Calculations on triclinic barium silver carbide (Ba$_2$AgC) in No. 1 with r²SCAN (remark: the magnetic order is undecided) yield a net magnetic moment μ of 0.02 μB/atom.
Calculations on orthorhombic barium aluminum zirconium oxide (BaAl$_2$ZrO$_6$) in No. 60 with r²SCAN yield a net magnetic moment μ of 0.00 μB/atom.
Calculations on orthorhombic calcium tetraborate in No. 31 with r²SCAN yield a net magnetic moment μ of 0.00 μB/atom.
Calculations on tetragonal tantalum nitride (Ta$_3$N$_4$) in No. 139 with r²SCAN yield a net magnetic moment μ of 0.00 μB/atom.